Computed values

BaSrHfSnO6 (space group F-43m), electrons by HSE06 + spin-orbit coupling -> 300 K Seebeck coefficient when doped to 1e+18 carriers per cubic centimeter -359 μV K⁻¹, 300 K Seebeck coefficient when doped to 1e+19 carriers per cubic centimeter -174 μV K⁻¹, 300 K Seebeck coefficient when doped to 1e+20 carriers per cubic centimeter -49 μV K⁻¹
Al2SbP (space group P-4m2) by HSE06 + spin-orbit coupling -> undoped thermopower S at 600 K with relaxation time inversely proportional to the DOS -162 μV K⁻¹, undoped thermopower S at 900 K with relaxation time inversely proportional to the DOS -251 μV K⁻¹
ScInS3 (space group Cmc2_1), electron carriers by r2SCAN + spin-orbit coupling -> 600 K Seebeck coefficient when doped to 1e+18 carriers per cubic centimeter -731 μV K⁻¹, 600 K Seebeck coefficient when doped to 1e+19 carriers per cubic centimeter -533 μV K⁻¹, 600 K Seebeck coefficient when doped to 1e+20 carriers per cubic centimeter -336 μV K⁻¹, 600 K Seebeck coefficient when doped to 1e+21 carriers per cubic centimeter -147 μV K⁻¹
BaAu (space group Pnma) by DFT-r2SCAN -> ω_p (E ∥ a) 2.7 eV, b-axis plasma energy 3.2 eV, plasma frequency ω_p along c 2.7 eV
LuBi2O4Br (space group P4/mmm), T/K = 600 by DFT-r2SCAN -> lattice thermal conductivity (κ_l) along [100] 4.0 W/mK, lattice thermal conductivity along the b axis 4.0 W/mK, LTC along the c-axis 0.74 W/mK
CaHfO3 (space group R-3), T/K = 300 by DFT-r2SCAN -> median free path of the heat carriers 80 nm, median group velocity of heat-carrying phonons 2.9 km/s, median phonon lifetime (heat-carrying modes) 22 ps
Mg3CdSe4 (space group P-43m) by r2SCAN+rVV10 and r2SCAN -> frequency of the most intense Raman mode 58 cm⁻¹, percent of the area under the Raman spectrum due to the strongest band 76, scattering efficiency per unit path length and solid angle of the strongest Raman peak 310 ×10⁻⁹ per cm per sr, differential Raman cross section per unit volume summed over all lines 410 ×10⁻⁹ per cm per sr, isotropic average of the electronic dielectric tensor 4.69
C2H18N8O8P2 (space group P-1), holes by HSE06 + spin-orbit coupling -> (S²σ/τ)_max at T = 300 K 7.6 ×10¹⁰ W/(m K² s), (S²σ/τ)_max at T = 600 K 12 ×10¹⁰ W/(m K² s), (S²σ/τ)_max at T = 900 K 13 ×10¹⁰ W/(m K² s)